* Zr₄Se₃S (#107): SOGGA (remark: doubtful) mixing energy relative to ZrS and ZrSe in the P4/nmm structure 17.08 meV per atom